Calculated properties

| Crystal | System | Method | Remark | C_Q (e²qQ/h) of ⁶⁷Zn [MHz] | Quadrupole asymmetry parameter η |
|---|---|---|---|---|---|
| amorphous In-Ga-Zn oxide (In:Ga:Zn = 1:2:1) | Zn atom (bonded to 4 O and 1 H; to 5 O without the defect; 1.92 Å from the defect) at an O vacancy holding one H (charge -1; as H on metal; the missing O was bonded to 1 In and 2 Ga; nearest metals In at 1.6 Å, Ga at 1.7 Å, Ga at 2.0 Å, Zn at 3.4 Å and In at 3.8 Å) | r²SCAN | such values missed their lab check; a learned potential made the glass; metals trap two of the electrons, and in HSE06 such forms are almost never as stable as charge +1 | 29.5 | 0.59 |